{"formula": "tetragonal Sr5Pb3", "sg": "I4/mmm, #139", "xc": "DFT (PBEsol)", "mean atomic volume [Å³ per atom]": 35.1}